DFT results

Calculations on the reaction Ga(CH3)3(g) → Ga(CH3)2* + CH3* (dissociative adsorption; Ga(CH3)2 goes to the Ge rest atom and CH3 to the Ge adatom) at an adatom and the nearest rest atom (bare Ge and bare Ge) on unpassivated Ge(111)-2×2 surface with germanium adatoms (slab model with a 1.66 nm² lateral cell) with rev-vdW-DF2//r2SCAN+rVV10 (remark: not checked against measurements) yield a ΔE_ads before reaction (negative if bound) of -0.68 eV and an energy of reaction, from isolated reactants to product of -1.10 eV.